Computed values

In$_{2}$S$_{2}$Te (Immm, #71) by LDA → electronic density of states near the Fermi level (within about 0.2 eV) 0.325 states/eV per atom
Fe$_{3}$Ir (Immm, #71) by PBEsol → electronic density of states near the Fermi level (within about 0.2 eV) 0.954 states/eV per atom, mean magnitude of the group velocity on the Fermi surface 3.182 10⁵ m/s, spin polarization around the Fermi energy 4.47 %, maximum site-projected spin moment 2.575 μ_B
HfV$_{3}$C$_{3}$Si (R3m, #160) by mBEEF → electronic density of states near the Fermi level (within about 0.2 eV) 0.628 states/eV per atom
CsNaCd$_{2}$Sb$_{2}$ (P$\bar{3}$m1, #164), uniaxial strain ∥ [1$\bar{1}$00]: -1.5% by PBEsol → electronic density of states near the Fermi level (within about 0.2 eV) 0.061 states/eV per atom, E(ε) − E(0) 1.176 meV atom⁻¹, uniaxial tensile stress (negative in compression) -0.764 GPa
IrPb$_{2}$ (Fm$\bar{3}$m, #225) by LAK → electronic density of states near the Fermi level (within about 0.2 eV) 0.412 states/eV per atom, mean magnitude of the group velocity on the Fermi surface 7.559 10⁵ m/s
RuCu$_{5}$ (Cmmm, #65), P = 5 GPa by PBEsol → electronic density of states near the Fermi level (within about 0.2 eV) 0.806 states/eV per atom, Voigt–Reuss–Hill shear modulus 62.10 GPa, Young's modulus (Voigt–Reuss–Hill average) 169.9 GPa, Poisson's ratio (Hill) 0.368, isotropic aggregate V$_{P}$ 5.429 km/s, aggregate shear-wave velocity V$_{S}$ 2.481 km/s
LaZnSi (P$\bar{6}$m2, #187) by WC → electronic density of states near the Fermi level (within about 0.2 eV) 0.877 states/eV per atom, mean magnitude of the group velocity on the Fermi surface 2.902 10⁵ m/s
ScIn2Se4 (R-3m) by rev-vdW-DF2 → electronic density of states near the Fermi level (within about 0.2 eV) 0.526 states/eV per atom
LaPd2 (Fd-3m) by HSE06 → electronic density of states near the Fermi level (within about 0.2 eV) 0.268 states/eV per atom
Mn$_{5}$Cr (Cmmm, #65) by r2SCAN → electronic density of states near the Fermi level (within about 0.2 eV) 1.360 states/eV per atom
UPt$_{2}$Al$_{3}$ (P6/mmm, #191) by HISS (remark: not the ground state) → electronic density of states near the Fermi level (within about 0.2 eV) 0.282 states/eV per atom, spin polarization around the Fermi energy -20.00 %, maximum site-projected spin moment 2.566 μ_B
Ge$_{2}$HfSe$_{2}$Te$_{2}$ (C2/m, #12) by LDA → electronic density of states near the Fermi level (within about 0.2 eV) 0.140 states/eV per atom
Ta$_{2}$GaSi (P6$_{3}$/mmc, #194) by PBEsol → electronic density of states near the Fermi level (within about 0.2 eV) 0.526 states/eV per atom
Hf$_{3}$Zr$_{3}$NiSb$_{2}$ (P$\bar{6}$2m, #189) by mBEEF → electronic density of states near the Fermi level (within about 0.2 eV) 0.690 states/eV per atom
FeI4 (I-42m) by LDA → electronic density of states near the Fermi level (within about 0.2 eV) 0.791 states/eV per atom, spin polarization around the Fermi energy 84.68 %, maximum site-projected spin moment 3.380 μ_B
NiIr$_{5}$ (Cmmm, #65), +2% biaxial strain parallel to (001) by MS2 → electronic density of states near the Fermi level (within about 0.2 eV) 1.246 states/eV per atom
RuMn$_{3}$Ag$_{2}$ (Pm, #6) by GAM → electronic density of states near the Fermi level (within about 0.2 eV) 0.739 states/eV per atom, spin polarization around the Fermi energy -23.56 %, maximum site-projected spin moment 3.879 μ_B
Zn$_{2}$Hg$_{3}$S$_{2}$Te$_{3}$ (Imm2, #44), P = 6 GPa by r2SCAN → electronic density of states near the Fermi level (within about 0.2 eV) 0.318 states/eV per atom
Y3Lu3Al2N (Fmm2) by HSE06 → electronic density of states near the Fermi level (within about 0.2 eV) 0.692 states/eV per atom
Y$_{3}$Ni$_{2}$Ag$_{3}$ (P$\bar{6}$2m, #189) by LDA → electronic density of states near the Fermi level (within about 0.2 eV) 0.717 states/eV per atom
Mo$_{3}$CAs (Cmcm, #63) by LDA → electronic density of states near the Fermi level (within about 0.2 eV) 0.737 states/eV per atom
KTmS2 (R-3m) by PBEsol+SOC → electronic density of states near the Fermi level (within about 0.2 eV) 1.894 states/eV per atom, maximum site-projected spin moment 1.492 μ_B, largest absolute orbital contribution to an atom's magnetic moment 2.572 μ_B
HfV$_{3}$CN$_{2}$ (Imm2, #44), in the unit cell of HfNb$_{3}$CN$_{2}$ by r2SCAN → electronic density of states near the Fermi level (within about 0.2 eV) 0.698 states/eV per atom
Y$_{2}$Pb (P4/nmm, #129) by rMS-RPBEl → electronic density of states near the Fermi level (within about 0.2 eV) 0.628 states/eV per atom
MoIr$_{3}$ (P6$_{3}$/mmc, #194), uniaxial strain ∥ [1$\bar{1}$00]: +3% by HSE06 → electronic density of states near the Fermi level (within about 0.2 eV) 0.473 states/eV per atom, E(ε) − E(0) 21.19 meV atom⁻¹, uniaxial tensile stress (negative in compression) 15.73 GPa
AlB2-type TiB$_{2}$ (P6/mmm, #191), uniaxially strained by +3.6% along [11$\bar{2}$0], zero transverse strain by BLYP → electronic density of states near the Fermi level (within about 0.2 eV) 0.154 states/eV per atom, mean magnitude of the group velocity on the Fermi surface 4.121 10⁵ m/s, E(ε) − E(0) 19.75 meV atom⁻¹, uniaxial tensile stress (negative in compression) 19.45 GPa
Y$_{6}$C$_{2}$N (C2/m, #12) by rSCAN → electronic density of states near the Fermi level (within about 0.2 eV) 0.696 states/eV per atom
ZrTi4Ir (C2/m), +1.5% biaxial strain in the (001) plane by LDA → electronic density of states near the Fermi level (within about 0.2 eV) 1.184 states/eV per atom
Ti$_{2}$Ag (I4/mmm, #139) by r2SCAN → electronic density of states near the Fermi level (within about 0.2 eV) 0.603 states/eV per atom, mean magnitude of the group velocity on the Fermi surface 3.677 10⁵ m/s
TiAl$_{8}$ (I4/mmm, #139) by HSE06 → electronic density of states near the Fermi level (within about 0.2 eV) 0.442 states/eV per atom, elastic stiffness c11 92.22 GPa, elastic stiffness c12 118.5 GPa, elastic stiffness c13 65.81 GPa, elastic stiffness c33 160.7 GPa, elastic stiffness c44 9.60 GPa
CaLiGa3 (I-4m2), -4.5% uniaxial strain along [100], other dimensions held by r2SCAN → electronic density of states near the Fermi level (within about 0.2 eV) 0.333 states/eV per atom, E(ε) − E(0) 12.78 meV atom⁻¹, uniaxial tensile stress (negative in compression) -4.610 GPa
Zr$_{3}$Pd$_{5}$ (P4/mmm, #123), uniaxial strain ∥ [110]: +2.25% by PBEsol → electronic density of states near the Fermi level (within about 0.2 eV) 0.534 states/eV per atom, E(ε) − E(0) 5.731 meV atom⁻¹, uniaxial tensile stress (negative in compression) 4.761 GPa